First-principles data

crystal	space group	case	functional	PBEsol band gap [eV]
Sc2Fe3Si3	P4/nmm	compare: mixture	DFT (PBEsol)	0.00